Simulation summary

At the DFT-LDA level, TiTa<sub>2</sub>Mo<sub>5</sub> (I4/mmm) (+1.6% uniaxial strain along [110], other dimensions held) shows a N(E) within ~0.2 eV of E<sub>F</sub> of 0.791 states/eV per atom.

According to HISS, Sn4C2TeSe (P-6m2) has a N(E) within ~0.2 eV of E<sub>F</sub> of 0.279 states/eV per atom.

At the N12 level, A7 elemental phosphorus (+1% uniaxial strain along [1-100]) shows a N(E) within ~0.2 eV of E<sub>F</sub> of 0.143 states/eV per atom.

At the HSE06 hybrid DFT level, Co<sub>3</sub>Au<sub>3</sub>Sn<sub>2</sub> (P-4m2) shows a N(E) within ~0.2 eV of E<sub>F</sub> of 0.210 states/eV per atom, a spin polarisation near the Fermi level of 8.72 % and a largest on-site spin moment of 1.961 Bohr magnetons.

According to WC, Fe<sub>2</sub>Co<sub>3</sub>Pt (P-3m1) has a N(E) within ~0.2 eV of E<sub>F</sub> of 0.929 states/eV per atom, a spin polarisation near the Fermi level of -37.37 % and a largest on-site spin moment of 2.617 Bohr magnetons.

At the DFT-LDA level, Nb<sub>4</sub>Mo<sub>2</sub>C<sub>3</sub> (P3m1) shows a N(E) within ~0.2 eV of E<sub>F</sub> of 0.444 states/eV per atom.

At the PBEsol+SOC level, Ti (Pm-3n) shows a N(E) within ~0.2 eV of E<sub>F</sub> of 2.425 states/eV per atom, a largest on-site spin moment of 0.278 Bohr magnetons and a maximum absolute local orbital moment of 0.004 Bohr magnetons.

According to DFT (PBEsol), MoSi2-type Zr<sub>2</sub>Pd (I4/mmm) (remark: doubtful: the cell isn't fully relaxed) has a N(E) within ~0.2 eV of E<sub>F</sub> of 1.633 states/eV per atom and a mean carrier speed at the Fermi energy of 2.363 10⁵ m/s.

At the DFT-LDA level, CrZrNbN<sub>3</sub> (I4mm) shows a N(E) within ~0.2 eV of E<sub>F</sub> of 0.439 states/eV per atom, a spin polarisation near the Fermi level of -0.76 %, a largest on-site spin moment of 1.925 Bohr magnetons, a MAE (positive for easy axis) of 0.000 meV atom⁻¹, a MAE per unit volume (positive for easy-axis anisotropy) of 0.004 MJ/m³ and a m<sub>L</sub> (most magnetic element) of -0.027 Bohr magnetons.

According to r²SCAN+D3(BJ), Ti<sub>2</sub>SnSe<sub>6</sub> (P-31m) (+2.4% shear strain between [11-20] and [1-100]) has a N(E) within ~0.2 eV of E<sub>F</sub> of 0.212 states/eV per atom, a strain energy E<sub>s</sub> of 1.405 meV atom⁻¹ and a shear component of the stress tensor of 0.798 GPa.

At the r2SCAN meta-GGA level, La3Pd2Ge4 (C2/m) (+1% uniaxial strain along [010], other dimensions held) shows a N(E) within ~0.2 eV of E<sub>F</sub> of 0.509 states/eV per atom, a strain energy E<sub>s</sub> of 0.951 meV atom⁻¹ and a tension-positive uniaxial stress of 1.386 GPa.

According to HSE06 hybrid DFT, MnAg<sub>5</sub> (Cmmm) has a N(E) within ~0.2 eV of E<sub>F</sub> of 0.269 states/eV per atom, a spin polarisation near the Fermi level of -13.30 % and a largest on-site spin moment of 4.639 Bohr magnetons.

According to r²SCAN+D3(BJ), HfTiTe<sub>4</sub> (P2/m) has a N(E) within ~0.2 eV of E<sub>F</sub> of 0.304 states/eV per atom and a ΔE (vs. P2/c phase) of 0.610 meV atom⁻¹.

According to DFT-LDA, V<sub>3</sub>Al (Cmcm) (remark: doubtful: the average over energy may be far from the value at the Fermi level itself, and can even change the other way) has a N(E) within ~0.2 eV of E<sub>F</sub> of 0.771 states/eV per atom.

At the DFT (PBEsol) level, TiNi2Ga (P4/mmm) shows a N(E) within ~0.2 eV of E<sub>F</sub> of 0.801 states/eV per atom, a mean carrier speed at the Fermi energy of 2.649 10⁵ m/s, a G<sub>H</sub> of 54.39 GPa, an aggregate Young's modulus Y (VRH) of 147.5 GPa, an elastic stiffness coefficient c<sub>11</sub> of 206.5 GPa and an elastic stiffness coefficient c<sub>12</sub> of 161.1 GPa.

At the DFT (PBEsol) level, B2 TiRu (Pm-3m) shows a N(E) within ~0.2 eV of E<sub>F</sub> of 0.253 states/eV per atom and a mean carrier speed at the Fermi energy of 7.354 10⁵ m/s.